Simulation summary

amorphous SiO2 with 4.1 OH per nm², intact adsorbed Sn(NMe2)4, coverage 0.69 per nm²
functional: r2SCAN on r2SCAN+rVV10 geometries
remark: one small patch, and a learned potential made the glass; the surface is metastable, as it has a lower form; at best metastable, as a reacted form is lower
change in vacuum level on adsorption (after minus before): -0.87 eV